Crystal	Symmetry	System	Method	Result
Ba2SeH2	I4/mmm	-0.5% biaxial strain in the (100) plane	PBEsol	energy relative to the unstrained cell 0.306 meV/atom; mean in-plane stress, positive in tension -0.425 GPa
YScV2O8	I-4	-0.75% biaxial strain in the (001) plane	PBEsol	energy relative to the unstrained cell 1.182 meV/atom; mean in-plane stress, positive in tension -2.331 GPa
epsilon-Ag3Sn	Pmmn	-1% biaxial strain in the (001) plane	MACE-MPA-0 (machine-learned potential)	energy relative to the unstrained cell 0.940 meV/atom; mean in-plane stress, positive in tension -0.784 GPa
AuKSe$_{2}$	#127	-3% (100) biaxial strain, out-of-plane dimension fixed	r2SCAN	energy relative to the unstrained cell 13.09 meV/atom; mean in-plane stress, positive in tension -2.665 GPa
two-layer pseudowollastonite (monocalcium silicate)	-	biaxial ε$_{∥}$ = +1%, (001) plane	MACE-MPA-0 (machine-learned potential)	energy relative to the unstrained cell 0.886 meV/atom; mean in-plane stress, positive in tension 1.017 GPa
Cd2SnO4	Pbam	+3.6% shear strain between [001] and [010]	r2SCAN	energy relative to the unstrained cell 3.044 meV/atom; shear stress 2.127 GPa
Ge$_{4}$HfNi$_{4}$Ti$_{2}$Zr	#6	sheared by +3.38% between the [010] and [001] axes	PBEsol	energy relative to the unstrained cell 4.919 meV/atom; shear stress 3.008 GPa
GaInN$_{2}$	#122	biaxial ε$_{∥}$ = -0.5%, (001) plane	r2SCAN	energy relative to the unstrained cell 0.441 meV/atom; mean in-plane stress, positive in tension -0.971 GPa
4H-zinc monosulfide	#186	+3.6% (0001) biaxial strain, out-of-plane dimension fixed	PBEsol	energy relative to the unstrained cell 25.84 meV/atom; mean in-plane stress, positive in tension 5.758 GPa
Cd$_{5}$S$_{4}$Se	#8	ε = +4.5% along [010], all other strain components zero	PET-OMat-S (machine-learned potential)	energy relative to the unstrained cell 12.94 meV/atom; uniaxial stress, positive in tension 3.328 GPa
BInN$_{2}$	#115	ε = +3% along [001], all other strain components zero	PBEsol	energy relative to the unstrained cell 11.13 meV/atom; uniaxial stress, positive in tension 12.36 GPa
AlAs$_{4}$In$_{4}$P	#160	under uniaxial strain of -3% in the [11$\bar{2}$0] direction	PET-OMat-S (machine-learned potential)	energy relative to the unstrained cell 6.138 meV/atom; uniaxial stress, positive in tension -2.386 GPa
PbSiSn$_{2}$	#122	under uniaxial strain of +1% in the [110] direction	HSE06	energy relative to the unstrained cell 0.745 meV/atom; uniaxial stress, positive in tension 0.728 GPa
beta-gallium sesquioxide	#12	biaxial ε$_{∥}$ = +1.5%, (010) plane	PBEsol	energy relative to the unstrained cell 5.047 meV/atom; mean in-plane stress, positive in tension 5.024 GPa
3R-silver indium oxide	-	under uniaxial strain of -3% in the [11$\bar{2}$0] direction	rSCAN	energy relative to the unstrained cell 6.511 meV/atom; uniaxial stress, positive in tension -4.572 GPa
Cd$_{2}$Hg$_{2}$Se$_{3}$Te	#6	biaxial ε$_{∥}$ = -1.5%, (100) plane	r2SCAN	energy relative to the unstrained cell 3.394 meV/atom; mean in-plane stress, positive in tension -1.186 GPa